First-principles data

At the r²SCAN level, the VW₂CoB₃(010) surface [Cmcm] (without spin polarization) shows a specific surface energy of 3.6 J m⁻².